CCSD(T)//ωB97X-D3(BJ) gives the protolytic elimination of HCl from MoO(OH)3Cl + H2O to form MoO(OH)4 in the gas phase (remark: the same calculation in ωB97M-V missed its lab check on activation energies; the saddle lies below the separated products; its basis overbinds saddles with such heavy atoms, so the barrier is probably too low) an activation enthalpy at 298 K relative to the separated reactants on the singlet surface of 8.8 kJ/mol. r2SCAN-D4//ωB97X-D3(BJ) gives the gas-phase reaction Ir(acac)(cod) + H2O2 → Ir(OOH)(cod) + acacH (Hacac: acetylacetone (enol), acac: acetylacetonate, cod: 1,5-cyclooctadiene) (remark: the same calculation in ωB97M-V missed its lab check on activation energies; the saddle lies below the separated products) an activation enthalpy at 298 K relative to the separated reactants on the singlet surface of 28.1 kJ/mol. ωB97M-V//ωB97X-D3(BJ) gives the gas-phase abstraction reaction of MoOCl3 with SiCl3 to give MoOCl2 and SiCl4 (remark: this method missed its lab check on activation energies) an activation enthalpy at 298 K relative to the separated reactants on the triplet surface of -50.4 kJ/mol. PBE0-D3(BJ)//ωB97X-D3(BJ) predicts that the gas-phase ligand exchange Co(acac)2 + SiH2Cl2 → Co(acac)Cl + SiH2ClOC(CH3)(CHC(CH3)(O)) (acac: acetylacetonate) (remark: not checked against measurements; the saddle lies below the separated products) has a 298 K activation enthalpy along the spin-quartet route from the free reactants of 25.0 kJ/mol. PBE0-D3(BJ)//ωB97X-D3(BJ) predicts that the gas-phase reaction of In(CH3)3 with CH3CH(CH3)OH to form In(CH3CH(CH3)O)(CH3)2 by proton transfer and CH4 elimination (remark: the same calculation in ωB97M-V missed its lab check on activation energies) has an activation enthalpy at 298 K relative to the separated reactants on the singlet surface of 23.3 kJ/mol. PW6B95-D3(BJ)//ωB97X-D3(BJ) predicts that the vapor-phase oxidative addition Rh(Me-amd)(CO) + CH3CH2I ⟶ Rh(Me-amd)(C2H5)I(CO) (Me-amd: N,N'-dimethylacetamidinate) (remark: the same calculation in ωB97M-V missed its lab check on activation energies; backside and radical paths weren't searched) has an activation enthalpy at 298 K relative to the separated reactants on the singlet surface of -43.8 kJ/mol. PW6B95-D3(BJ)//ωB97X-D3(BJ) gives the protolytic elimination of CH4 from Ta(CH3)Cl2F2 + HF to form TaCl2F3 in the gas phase (remark: the same calculation in ωB97M-V missed its lab check on activation energies) an activation enthalpy at 298 K relative to the separated reactants on the singlet surface of 12.5 kJ/mol. PW6B95-D3(BJ)//ωB97X-D3(BJ) gives the gas-phase protolysis MoO2(acac)2 + HN(CH3)2 → MoO2(N(CH3)2)(acac) + Hacac (Hacac: acetylacetone (enol), acac: acetylacetonate) (remark: the same calculation in ωB97M-V missed its lab check on activation energies; the saddle lies below the separated products) an activation enthalpy at 298 K relative to the separated reactants on the singlet surface of 11.5 kJ/mol. r2SCAN-D4//ωB97X-D3(BJ) predicts that the gas-phase reaction Ru(C2H5)Cp(CO)2 + Si(NH2)(OSiH3)3 → Ru(NH2)Cp(CO)2 + Si(OSiH3)3(CH2CH3) (second reactant: a molecular model of an amino group on oxide; surface modeled: silicon oxynitride) (remark: not checked against measurements; part of the path wasn't followed, so the barrier may be higher) has an activation enthalpy at 298 K relative to the separated reactants on the singlet surface of 247.4 kJ/mol. ωB97M-V//ωB97X-D3(BJ) gives the gas-phase addition WO2Cl2 + SiH3N(CH3)2 → WO(N(CH3)2)(SiH3O)Cl2 (remark: not checked against measurements) an activation enthalpy at 298 K relative to the separated reactants on the singlet surface of -16.9 kJ/mol. PW6B95-D3(BJ)//ωB97X-D3(BJ) gives the gas-phase protolysis Ni(CH2CHCH2)Cp + HBr → NiCpBr + CH3CHCH2 (remark: the same calculation in ωB97M-V missed its lab check on activation energies) an activation enthalpy at 298 K relative to the separated reactants on the singlet surface of 55.4 kJ/mol. ωB97M-V//ωB97X-D3(BJ) predicts that SnH2Cl2 + SiH4 → SnH3Cl + SiH3Cl (gas-phase ligand exchange) (remark: not checked against measurements) has an activation enthalpy at 298 K relative to the separated reactants on the singlet surface of 134.5 kJ/mol. r2SCAN-D4//ωB97X-D3(BJ) predicts that the protolysis of Rh(EtCp)(CO)2 with HCl in the gas phase, yielding RhCl(CO)2 + EtCpH (EtCpH: 1-ethylcyclopentadiene) (remark: the same calculation in ωB97M-V missed its lab check on activation energies; the saddle lies below the separated products) has an activation enthalpy at 298 K relative to the separated reactants on the singlet surface of 77.0 kJ/mol. PBE0-D3(BJ)//ωB97X-D3(BJ) gives the gas-phase abstraction Rh(EtCp)(CO)2 + OH → Rh(cyclo[C(CH2CH2)CHCHCHCH])(CO)2 + H2O (remark: the same calculation in ωB97M-V missed its lab check on activation energies) a ΔH‡(298 K) relative to separated reactants on the doublet surface of -21.4 kJ/mol. r2SCAN-D4//ωB97X-D3(BJ) predicts that the gas-phase oxidative addition Rh(C2H4)2(acac) + PH3 → RhH(C2H4)2(acac)(PH2) (acac: acetylacetonate) (remark: the same calculation in ωB97M-V missed its lab check on activation energies) has an activation enthalpy at 298 K relative to the separated reactants on the singlet surface of 33.7 kJ/mol. r2SCAN-D4//ωB97X-D3(BJ) predicts that SiCl3CH2CH3 + Zn(C2H5)2 → SiCl2(CH2CH3)2 + Zn(C2H5)Cl (gas-phase ligand exchange) (remark: not checked against measurements) has an activation enthalpy at 298 K relative to the separated reactants on the singlet surface of 86.1 kJ/mol. CCSD(T)//ωB97X-D3(BJ) predicts that the protolytic elimination of HF from AlF2I + HI to form AlFI2 in the gas phase (remark: the same calculation in ωB97M-V missed its lab check on activation energies; the saddle lies below the separated products; its basis overbinds saddles with such heavy atoms, so the barrier is probably too low) has an activation enthalpy at 298 K relative to the separated reactants on the singlet surface of 4.6 kJ/mol. CCSD(T)//ωB97X-D3(BJ) predicts that the protolytic elimination of HCl from InH2Cl + H2 to form InH3 in the gas phase (remark: the same calculation in ωB97M-V missed its lab check on activation energies; its basis overbinds saddles with such heavy atoms, so the barrier is probably too low) has an activation enthalpy at 298 K relative to the separated reactants on the singlet surface of 123.6 kJ/mol. ωB97M-V//ωB97X-D3(BJ) gives the addition reaction RuO4 + HF → RuO3(OH)F in the gas phase (remark: not checked against measurements) an activation enthalpy at 298 K relative to the separated reactants on the singlet surface of 102.0 kJ/mol. PBE0-D3(BJ)//ωB97X-D3(BJ) gives Hf(N(CH3)2)4(g) + CH3OH(g) → Hf(N(CH3)2)3(CH3O)(g) + HN(CH3)2(g) (remark: the same calculation in ωB97M-V missed its lab check on activation energies) an activation enthalpy at 298 K relative to the separated reactants on the singlet surface of -41.6 kJ/mol. PW6B95-D3(BJ)//ωB97X-D3(BJ) gives the gas-phase oxidative addition CuCp + H2O → CuHCp(OH) (remark: the same calculation in ωB97M-V missed its lab check on activation energies) an activation enthalpy at 298 K relative to the separated reactants on the singlet surface of 86.3 kJ/mol. PW6B95-D3(BJ)//ωB97X-D3(BJ) predicts that RhH(CO)3 + PH3 → RhH2(PH2)(CO)3 (gas phase, oxidative addition) (remark: the same calculation in ωB97M-V missed its lab check on activation energies) has an activation enthalpy at 298 K relative to the separated reactants on the singlet surface of 13.6 kJ/mol. r2SCAN-D4//ωB97X-D3(BJ) predicts that the gas-phase silylation MoO2(acac)2 + SiHCl3 → MoO2(SiCl3)(acac) + Hacac (Hacac: acetylacetone (enol), acac: acetylacetonate) (remark: not checked against measurements; a far lower saddle may exist) has an activation enthalpy at 298 K relative to the separated reactants on the singlet surface of 181.0 kJ/mol. PBE0-D3(BJ)//ωB97X-D3(BJ) gives the gas-phase protolysis Al(CH3)2Cl + (CH3)3CNH2 → Al((CH3)3CNH)(CH3)Cl + CH4 (remark: the same calculation in ωB97M-V missed its lab check on activation energies) an activation enthalpy at 298 K relative to the separated reactants on the singlet surface of -2.0 kJ/mol. PBE0-D3(BJ)//ωB97X-D3(BJ) gives the protolytic elimination of HBr from BBr(OCH3)2 + CH3OH to form B(OCH3)3 in the gas phase (remark: the same calculation in ωB97M-V missed its lab check on activation energies) an activation enthalpy at 298 K relative to the separated reactants on the singlet surface of 1.4 kJ/mol. PW6B95-D3(BJ)//ωB97X-D3(BJ) gives the protolytic elimination of H2 from SiHF2N(CH3)2 + HF to form SiF3N(CH3)2 in the gas phase (remark: the same calculation in ωB97M-V missed its lab check on activation energies) an activation enthalpy at 298 K relative to the separated reactants on the singlet surface of 99.8 kJ/mol. PW6B95-D3(BJ)//ωB97X-D3(BJ) predicts that the gas-phase ligand exchange SnH3Cl + AlH3 → SnH4 + AlH2Cl (remark: not checked against measurements) has an activation enthalpy at 298 K relative to the separated reactants on the singlet surface of -48.7 kJ/mol. PW6B95-D3(BJ)//ωB97X-D3(BJ) gives the protolytic elimination of HCl from SiCl(CH3)3 + HBr to form SiBr(CH3)3 in the gas phase (remark: the same calculation in ωB97M-V missed its lab check on activation energies) an activation enthalpy at 298 K relative to the separated reactants on the singlet surface of 139.1 kJ/mol. PBE0-D3(BJ)//ωB97X-D3(BJ) predicts that the gas-phase abstraction Ti(N(CH3)2)2Cl2 + OH → Ti(CH3NCH2)(N(CH3)2)Cl2 + H2O (remark: the same calculation in ωB97M-V missed its lab check on activation energies) has a ΔH‡(298 K) relative to separated reactants on the doublet surface of -109.3 kJ/mol. PBE0-D3(BJ)//ωB97X-D3(BJ) gives the formation of atomic Cu and SiCl3I from CuI and SiCl3 by gas-phase abstraction (remark: the same calculation in ωB97M-V missed its lab check on activation energies; the saddle lies below the separated products) a ΔH‡(298 K) relative to separated reactants on the doublet surface of -41.5 kJ/mol. PBE0-D3(BJ)//ωB97X-D3(BJ) predicts that the gas-phase protolysis MoHCp(CO)3 + HCOOH → MoH(HCOO)(CO)3 + CpH (remark: the same calculation in ωB97M-V missed its lab check on activation energies) has an activation enthalpy at 298 K relative to the separated reactants on the singlet surface of 160.6 kJ/mol. PW6B95-D3(BJ)//ωB97X-D3(BJ) predicts that SiHF3 + AlH3 → SiH2F2 + AlH2F (gas-phase ligand exchange) (remark: not checked against measurements) has an activation enthalpy at 298 K relative to the separated reactants on the singlet surface of -8.5 kJ/mol.